K3SbSe3 (P213) | r2SCAN+rVV10 | NN Sb–Se separation: 2.58 angstrom | NN K–Se separation: 3.24 angstrom